At the B3LYP-D4/C-PCM level, the transition state in the aqueous cleavage of the Ga-O bond of Ga(OH)F(H2O)-OGa(OH)2(H2O) (a cluster model of Ga2O3) by acid hydrolysis with H3O⁺ (3 further explicit waters, etchant at 1 mol/L, hydrolysis; at this point: Ga-O breaks) shows a r(Ga–O_leaving) of 2.814 Å and an imaginary-mode frequency νi (magnitude) of 59 cm^-1.